Calculated properties

When an O atom (bonded to 1 In, 1 Ga and 2 Zn; 2.90 Å from the defect) at an O vacancy holding one H (charge +1; as H on metal; the missing O was bonded to 2 Ga and 1 Zn; nearest metals Ga at 1.7 Å, Zn at 2.2 Å, Ga at 2.2 Å, Zn at 2.8 Å and Ga at 3.2 Å) in amorphous phase of In-Ga-Zn-O with 2:3:1 cation stoichiometry is calculated with r2SCAN (remark: not checked against measurements; a learned potential made the glass; includes a lasting rearrangement of the glass; without the cell's charged background, about 0.2 eV higher per unit of positive charge; with the core hole its sign may differ), the initial-state O 1s core-level binding energy shift relative to the O average in the defect-free film is 0.17 eV and the change in the atom's initial-state O 1s binding energy on introducing the defect is 0.17 eV.

When rhenium at the aluminum position in wurtzite aluminium nitride (charge +3, spin 1/2, about Cs symmetry, nucleus: N with 1 Re at 1.89 Å and 3 Al at 2.01 to 2.02 Å, 1.89 Å from the atom with the most spin) is calculated with r2SCAN on HSE06 geometries, the ¹⁴N nuclear quadrupole coupling constant is -1.21 MHz and the N↑ − N↓ in the atom's Voronoi cell is 0.080 electrons.

We ran HSE06 on r2SCAN geometries on an O atom (bonded to 1 Ga and 3 Zn at 1.91 to 2.08 Å) in amorphous GaZnO_x (Ga/Zn = 1/5) (pristine structure from quench run 6) (remark: such values missed their lab check; a learned potential made the glass) and found that its C_Q(¹⁷O) is -3.46 MHz.

We ran r2SCAN on interstitial H in amorphous In2O3 (in cells of 150 atoms) (averaged over sites, EF = CBM, ½H2 reference) (remark: a learned potential made the glass; not checked against measurements; some of its traps are shallow in r2SCAN, and may ionise in a larger cell) and found that its defect formation energy, q = -1 is 1.48 eV.

We ran optB88-vdW//rev-vdW-DF2 on RhCl(PF3)2 adsorbed on the Rh(211) surface precovered with 7.9 × 10^14 CH3/cm² (surface cell area 1.78 nm²) (remark: the same calculation in rev-vdW-DF2 missed its lab check on clean surfaces; the layer rearranges into a higher form than its reference, and a lower one may exist; a pose with a barely broken bond is lower; an adsorbed state may be short-lived; the search may have missed a lower arrangement of the layer) and found that its adsorbate binding energy (negative = attractive) is -0.76 eV.

When the reaction of YCl3 with HCOOH to form Y(HCOO)Cl2 and HCl in the gas phase is calculated with PBE0-D3(BJ)//ωB97X-D3(BJ) (remark: the same calculation in ωB97M-V missed its lab check on activation energies; the saddle lies below the separated products), the activation enthalpy ΔH‡ at 298 K for the singlet pathway from isolated reactants is -79.0 kJ mol⁻¹.

We ran rev-vdW-DF2 on the band of the Hf-O stretch of O bonded to Hf and two Zn (mixed with the Zn-O stretch of O bonded to Hf and two Zn; skeletal bend at Zn bonded to four O; one mode per cell) at the reacting site after the step O-HfCl3* + H2O → O-HfCl2(OH)* + HCl (earlier: HfCl4 binds at O-H and loses Cl as HCl) on amorphous InGaZnO4 with 6.9 OH/nm² (cell area 1.2 nm²) (remark: such values missed their lab check in r2SCAN+rVV10; one small patch, and a learned potential made the glass; other bonds also changed, which the equation doesn't show; the product may have lower forms) and found that its harmonic frequency is 735 cm⁻¹.

We ran HISS on an O vacancy with added H near the interface of amorphous HfO2 on amorphous Al2O3 (0.1 Å into the amorphous Al2O3 from interface 1) (remark: one site in one model; a metastable level in HSE06; the same calculation in HSE06 missed its lab check) and found that its trap energy ET − EV for the 0/-1 transition, with respect to the a-HfO2 valence band is 5.21 eV.

We ran optB88-vdW on rev-vdW-DF2 geometries on an ordered monolayer of the thiol C12H26S (R-SH → RS* + ½ H2, R = dodecyl) on pristine Ru(10-10) (molecular coverage 4.36 nm⁻², 1 per periodic cell) (remark: not checked against measurements) and found that its SAM formation energy per molecule vs the unfunctionalized surface and gas-phase precursor (negative if exothermic) is -3.72 eV.

When the hydrogen-vacancy pair (H_{i}–V_{O}) in rhombohedral lanthanum aluminium oxide (space group R-3c) (q = +1) is calculated with r2SCAN (remark: such values missed their lab check; the H fills the vacancy), the initial-state O 1s core-level shift (CLS) in binding energy vs. pristine bulk, mean over 8 atoms 2.6 Å from the defect centre is 0.27 eV, the initial-state O 1s BE shift vs. pristine bulk (one atom, 3.6 Å from defect center) is 0.09 eV and the initial-state O 1s core-level shift (CLS) in binding energy vs. pristine bulk, mean over 2 atoms 3.8 Å from the defect centre is 0.26 eV.

We ran optB88-vdW on rev-vdW-DF2 geometries on an ordered monolayer of the carboxylic acid C13H26O2 (R-COOH → RCOO* + ½ H2, R = dodecyl) on bare (100) surface of TiC (molecular coverage 4.29 nm⁻², 2 per periodic cell) (remark: not checked against measurements; noisy by about 0.05 eV) and found that its bare-substrate work function is 4.70 eV.

When interstitial C near the interface of nitrided SiO2 on 4H-SiC(11-20) (0.1 Å into the amorphous SiO2 from interface 2, bonded to 1 H + 1 N + 1 Si at charge +2, bonded to 1 O + 2 Si at charge -2) is calculated with HISS (remark: one site in one model; includes a wider rearrangement of the stack; its rebonding leaves an atom further out short of a bond; the defect moves or rebonds away from this site; not converged with the cell's size; the same calculation in HSE06 missed its lab check), the effective electron correlation energy, U_eff, of the defect in charge state -1 is -0.65 eV.